Computed values

* Cu3S2 [P-42_1m, no. 113]: r²SCAN + SOC magnetocrystalline anisotropy energy per unit volume 0.21 MJ/m³, magnetic anisotropy energy (MAE) 0.034 meV per magnetic atom
* Ni3FeZr2 [R-3m, no. 166]: r²SCAN + SOC magnetocrystalline anisotropy energy per unit volume -1.38 MJ/m³, magnetic anisotropy energy (MAE) -0.74 meV per magnetic atom